Simulation summary

formula  space group  method  G [GPa]  E [GPa]
Rb$_2$K$_2$AuBi  No. 187  r2SCAN+rVV10  7  18
BaCd$_2$P$_2$  No. 164  r2SCAN+rVV10  36  89